According to HSE06, a Si dangling bond (backed by three Si, a centre of the Pb family) near the interface of SiO₂ on (111)-oriented Si (structure model 2) (in the silicon, 1.1 Å away from interface 2) (remark: one site in one model; shallow levels aren't counted) has an equilibrium trap charge state with EF at Ev of Si of 1 e and a stable charge q with the Fermi energy at the bottom of the Si conduction band of -1 e.
At the HISS level, a dangling bond on an N atom bonded to two Si, near the Si₃N₄–Si(001) interface (in the silicon, 0.1 Å away from interface 2) (remark: one site in one model; shallow levels aren't counted) shows an equilibrium trap charge state with EF at Ev of Si of 0.00 e and a stable charge q with the Fermi energy at the bottom of the Si conduction band of -1 e.